Calculated properties

Calculations on a C atom occupying an O lattice site (C_O) in monoclinic HfO2 in P2_1/c, No. 14 (O site with 4 Hf ligands, mean bond length 2.20 Å, net spin moment 0 μB when the charge is 0 and 1 μB when it is -1) with HSE (remark: one charge is never the lowest (negative U); a lower electronic state was found; from an extrapolated curve; such values missed their lab check) yield a relaxation energy (charge -1, from the geometry of charge 0) of 3.47 eV.
With DD-r²SCAN, we obtain for interstitial H in β-Si3N4 in P63/m (net spin 0 μB at charge +1 and 1 μB at charge 0, in a metastable form at charge +1) (remark: a lower electronic state was found; one charge is never the lowest (negative U); such values missed their lab check) a relaxation energy (charge +1, from the geometry of charge 0) of 4.49 eV.
Calculations on a vacancy of Al in α-Al2O3 in R-3c (net spin 1 μB at charge -2 and 0 μB at charge -3) with DD-r²SCAN (remark: such values missed their lab check) yield a relaxation energy (charge -2, from the geometry of charge -3) of 1.58 eV, a Huang Rhys factor (charge -2, from the geometry of charge -3) of 23, an effective phonon energy (charge -2, along the -2/-3 configuration coordinate) of 62 meV, a relaxation energy (charge -3, from the geometry of charge -2) of 1.71 eV, a Huang Rhys factor (charge -3, from the geometry of charge -2) of 23 and an effective phonon energy (charge -3, along the -2/-3 configuration coordinate) of 68 meV.
Calculations on S on Si's site next to interstitial Cl in diamond cubic Si in Fd-3m (net spin 0 μB at charge +1 and 1 μB at charge 0) with HSE (remark: it has rearranged away from the named sites; from an extrapolated curve; such values missed their lab check) yield a relaxation energy (charge 0, from the geometry of charge +1) of 0.25 eV.